Task: estimate the r²SCAN result for YAg₂Sr (No. 225) (remark: doubtful: two programs disagree under PBEsol).
Answer: EPC constant λ 0.487